First-principles data

Task: estimate the vdW-DF2 result for Ca2Zn4GeSi3 [C222, orthorhombic].
Answer: average DOS within approximately ±0.4 eV of the Fermi level 0.186 states/eV per atom

Q: What does DFT-PBEsol give for neutral Va_O (5-fold site) in Ba2CaCu2ZnO6 [P4/mmm, tetragonal] (48-atom supercell)?
A: The average DOS within approximately ±0.4 eV of the Fermi level is 0.134 states/eV per atom.

Q: What does HSEsol give for neutral Va_Hg in MgSn2HgTe4 [P2/m, monoclinic] (32-atom supercell)?
A: The average DOS within approximately ±0.4 eV of the Fermi level is 0.228 states/eV per atom.

Q: What does LDA (VWN) give for Lu4PdAuCu2 [Pm, monoclinic]?
A: The average DOS within approximately ±0.4 eV of the Fermi level is 0.659 states/eV per atom.